Task: estimate the MACE-MPA-0 (machine-learned potential) result for a two-dimensional structure of NbCrSe2S2 (remark: doubtful: the cell and its end members may not have kept one structure).
Answer: mixing energy relative to isostructural CrNbSe4 and CrNbS4 sheets 8.032 meV/atom